First-principles data

Crystal; Space group; Functional; Remark; Mean density of states in a window of roughly ±0.2 eV centred on E_F [states/eV per atom]; Spin polarization P close to the Fermi level [%]; max. atomic spin moment m_s [μB]
Sc2MnAgC; P4/mmm, #123; DFT-r2SCAN; not the ground state; 0.415; 16.24; 3.254